Simulation summary

Formula; Symmetry; Case; Theory; Remark; Result
bare Mo(110); -; "band of the up-and-down vibration of H bonded to three Mo (mixed with the in-plane vibration of H bonded to three Mo; the lower in wavenumber of 2 such; one mode per cell) at the reacting site before the step SiH2* → SiH* + H* (earlier: SiH4 dissociates at its bond to H, then the fragment gives H to the face), 1.1 nm² cell"; rev-vdW-DF2; such values missed their lab check in r2SCAN+rVV10; harmonic normal-mode frequency 1112 cm⁻¹
bare α-quartz SiO2(0001) reconstructed with surface Si-O-Si bridges; -; band of the symmetric C-H stretch of CH3 bonded to N (2 modes per cell) at the reacting site after the step SiMe3(NMe2) → SiMe3* + NMe2*, supercell cross-section 1.4 nm²; DFT (PBEsol); "such values missed their lab check in r2SCAN+rVV10; the product may have lower forms"; intensity-weighted band centre (harmonic) 2902 cm⁻¹
alpha-Al2O3; R-3c; Vac_O-C_O associate, charge -1, C1 symmetry, local vibrational mode: the highest of 2; RPBE at r2SCAN's lattice; its lab check passed, but had no case like this; mode frequency (harmonic) 1051 cm⁻¹
(-111) facet of monoclinic HfO2 hydroxylated to 2.3 terminal and 2.3 bridging OH sites per nm²; -; band of the C-H stretch of CH bonded to two C and Ru (4 modes per cell) at the reacting site after the step O-H* + Ru(EtCp)(dmpd) → O-Ru(EtCp)* + Hdmpd (dmpd = 2,4-dimethylpentadienyl), supercell cross-section 1.3 nm²; DFT (PBEsol); "such values missed their lab check in r2SCAN+rVV10; the product may have lower forms"; intensity-weighted band centre (harmonic) 3128 cm⁻¹
gallium nitride GaN; -; Si_Ga-Mn_Ga associate, charge 0, Cs symmetry, local vibrational mode: the highest of 8, mainly a stretch of N-Si; RPBE at r2SCAN's lattice; -; mode frequency (harmonic) 822 cm⁻¹
adsorbate-free Si(111)-2×2 surface with adatoms; -; "band of the Si-H stretch of SiH bonded to three Si (mixed with the antisymmetric Ge-H stretch of GeH3 bonded to Si; one mode per cell) at the reacting site after the step GeH4(g) → GeH3* + H* (at an adatom and the nearest rest atom (bare Si and bare Si)), supercell cross-section 1.5 nm²"; r2SCAN+rVV10; the product may have lower forms; "harmonic normal-mode frequency 2149 cm⁻¹; anharmonic frequency (Morse estimate) 2069 cm⁻¹; harmonic frequency ω of the deuterated analog (D for H) 1545 cm⁻¹"
β-Si3N4(0001) surface terminated with 6.0 NH2 and 6.0 NH per nm²; -; "band of the twist of NH2 bonded to two Si (mixed with the Mo-N stretch of N bonded to Mo and Si; Si-N stretch of N bonded to Mo and Si; one mode per cell) at the reacting site after the step N-MoF5* + N2H4 → N-MoF4(NHNH2)* + HF (earlier: MoF6 binds at N-H and loses F as HF; one surface proton had also moved), supercell cross-section 1.5 nm²"; rev-vdW-DF2; "such values missed their lab check in r2SCAN+rVV10; the product may have lower forms"; harmonic normal-mode frequency 1114 cm⁻¹
bare Ir(111); -; band of the Ir-C stretch of CH3 bonded to Ir (one mode per cell) at the reacting site before the step Me* → CH2* + H* (earlier: Me is adsorbed alone), 1.0 nm² cell; r2SCAN+rVV10; such values missed their lab check in r2SCAN+rVV10; "harmonic normal-mode frequency 511 cm⁻¹; harmonic frequency ω of the deuterated analog (D for H) 474 cm⁻¹"
amorphous InGaZnO4 with 6.9 OH per nm²; -; "band of the skeletal bend at SiH2 bonded to N and O (mixed with the skeletal bend at C bonded to three C and N; rock of CH3 bonded to C; one mode per cell) at the reacting site before the step O-H* + O-SiH2(NHtBu)* → (O)2SiH2* + tBuNH2 (earlier: SiH2(NHtBu)2 binds at O-H and loses NHtBu as tBuNH2), 1.2 nm² cell"; rev-vdW-DF2; "such values missed their lab check in r2SCAN+rVV10; one small patch, and a learned potential made the glass"; harmonic normal-mode frequency 495 cm⁻¹